Computed values

| Crystal | Space group | Case | experiment | Theory | Remark | Result |
|---|---|---|---|---|---|---|
| Pt4S3Se5 | P3m1 | - | - | r2SCAN+rVV10 | - | average DOS within approximately ±0.4 eV of the Fermi level 0.172 states/eV per atom |
| Na2ReIBr5 | - | sheet | - | HSE | - | computed energy band gap 2.74 eV |
| InAlO3 | R32 | Mo substituting for In, 1 in 8 | - | GGA-PBEsol | - | net spin magnetization integrated over the cell 3 μ_B |
| BiSbSe3 | R3m | sheet, 2 layers | - | LDA | doubtful | conduction band minimum below the vacuum level 5.25 eV |
| Al₂Ga₂Te₂SeS | - | ultrathin sheet | - | PBEsol+D3 | doubtful | conduction band minimum below the vacuum level 4.14 eV |
| Sc₄InN₅(1 0 0) surface | C2/m, monoclinic | thickness t = 9.2 Å | - | GGA-PBEsol | - | vacuum work function 3.52 eV |
| B3 aluminium phosphide | - | - | electronic permittivity 7.5 (sphalerite, derived from refractive index measurements), refractive index 3 (zincblende, 298 K) | r²SCAN | - | ε∞ (isotropic average) 7.325; n_avg (long-wavelength limit, mean over directions) 2.707; Δn (ne − no) 0.000 |
| Sr2Ni2SiGe | Pmm2 | Fe substituting for Ni (next to 2 Ge and 1 Si), 12.5% Fe | - | GGA-PBEsol | - | lattice constant a 4.002 Å; b lattice parameter 4.632 Å; cell parameter along the c axis 6.918 Å; average bond length at the dopant site (3 nearest neighbors) 2.334 Å; relative change in mean atomic volume 0.321 % |